[DFT-r2SCAN] NiBeAl3 (space group Cmcm): K_0 = 122 GPa
[DFT-r2SCAN] TaAlSi (space group Fdd2): K_0 = 170 GPa
[DFT-r2SCAN] β-Ti3Au (space group Pm-3n): K_0 = 145 GPa
[DFT-r2SCAN] Na7SrMgPd (space group P4mm): K_0 = 12 GPa
[DFT-PBEsol] Zr2H (space group Pn-3m): K_0 = 109 GPa
[DFT-r2SCAN] Mg3Al3N5 (space group R3m): K_0 = 161 GPa
[DFT-r2SCAN] Hf2B2N (space group P63/mmc): K_0 = 264 GPa
[DFT-PBEsol] Ga2Al2Hf3Sn2O16 (space group C2/m): K_0 = 175 GPa
[r2SCAN+rVV10] TiNb2 (space group P21/m): K_0 = 155 GPa
[r2SCAN+U] Ba2Cu3O5 (space group Cmmm): K_0 = 105 GPa
[r2SCAN+rVV10] WMoS4 (space group R-3m): K_0 = 57 GPa
[r2SCAN+U] Na2CuTiO4 (space group C2/m): K_0 = 114 GPa
[r2SCAN+U] Fe2TiO5 (iron(III) titanate) (space group P-1): K_0 = 192 GPa
[DFT-r2SCAN] Ca2BeSiF2 (space group P63/mmc): K_0 = 73 GPa
[DFT-r2SCAN] Y5Mg4In17Sn4N30 (space group P3): K_0 = 136 GPa
[r2SCAN+rVV10] Cs8Rb2Hf5O2F30 (space group P-1): K_0 = 30 GPa
[DFT-r2SCAN] TiTc3 (space group Fm-3m): K_0 = 269 GPa
[DFT-r2SCAN] KZr2Ni2BiSb2 (space group P3m1): K_0 = 56 GPa
[DFT-r2SCAN] Ca3IrN3 (space group Cmcm): K_0 = 98 GPa
[DFT-r2SCAN] V3B4 (space group Immm): K_0 = 292 GPa
[DFT-r2SCAN] LiNi4O5 (space group C2/m): K_0 = 187 GPa
[r2SCAN+rVV10] Pb4Bi3 (space group P63/m): K_0 = 47 GPa
[DFT-r2SCAN] LuW3C (space group P4/mmm): K_0 = 245 GPa
[r2SCAN+U] CrTiO3 (space group C2): K_0 = 216 GPa
[r2SCAN+rVV10] PdSiS (space group P213): K_0 = 134 GPa
[r2SCAN+rVV10] Zr2OS3 (space group P21/m): K_0 = 61 GPa
[DFT-r2SCAN] CuFe6Ga2Ge2Te6 (space group P-3m1): K_0 = 35 GPa
[r2SCAN+rVV10] ZnAlNOF6 (space group C2/m): K_0 = 55 GPa
[r2SCAN+rVV10] NaGe3P3 (space group Pmc21): K_0 = 32 GPa
[DFT-r2SCAN] Sc3Se4 (space group C2/m): K_0 = 59 GPa
[DFT-r2SCAN] Mg10N (space group P-3m1): K_0 = 44 GPa
[r2SCAN+rVV10] MgHf(BO3)2 (space group R-3): K_0 = 157 GPa